Computed values

HSE run on AgCrK7O48Te7V8 [P3] finished: calculated band-gap energy = 2.4 eV
HSE run on ordered Sr0.25Ca0.75CuN [P-4m2] finished: calculated band-gap energy = 1.2 eV
HSE run on AlAs3In2 [Pmn21] finished: calculated band-gap energy = 1.0 eV
r2SCANh run on FrGaSiO4 [Pna21] finished: calculated band-gap energy = 5.5 eV
HSE run on In2S2Se [R3m] finished: calculated band-gap energy = 1.3 eV
G0W0 with spin-orbit coupling run on InScSe6Si2 [R3] finished: calculated band-gap energy = 2.5 eV
HSE run on S3ScSeSiTl [P212121] finished: calculated band-gap energy = 2.7 eV
HSE run on Mg4CdO5 [R-3m] finished: calculated band-gap energy = 4.1 eV
HSE run on Li2CaNi3O8 [P4332] finished: calculated band-gap energy = 3.0 eV
HSE run on Bi6MoO12 [R-3] finished: calculated band-gap energy = 2.7 eV
HSE run on In3LuO6 [R3] finished: calculated band-gap energy = 3.4 eV
HSE run on Ba23Bi15KO64S [R3m] finished: calculated band-gap energy = 3.0 eV
G0W0 with spin-orbit coupling run on CaYAlO4 [Cmcm] finished: calculated band-gap energy = 5.9 eV
HSE run on CsCuMgTe2 [I-4m2] finished: calculated band-gap energy = 2.8 eV
HSE run on LiN2ScSr [P21/c] finished: calculated band-gap energy = 3.2 eV
r²SCAN run on Sr5CuIr4O18 [P1] finished: calculated band-gap energy = 0.7 eV